Calculated properties

Calculations on Li2MnO6Te [No. 163] with r2SCAN+U yield a largest atomic moment of 2.59 μB, a magnetisation of 0.00 T and a lead of parallel spins over the best other order of -3 meV per magnetic atom.
Calculations on NbO6OsRb2 [No. 186] (transition: Néel) with r2SCAN linear response yield a Curie-Weiss temperature by linear response of -382 K.
With HSE, we obtain for AsCaNZr [No. 166] a theoretical band gap of 0.00 eV.
Calculations on Cd(H2PO2)2 (cadmium phosphinate) [No. 15] with r2SCAN+rVV10 yield a density of 3.13 g/cm³, an energy above competing phases of 50 meV/atom and a cohesive energy of 3.85 eV/atom.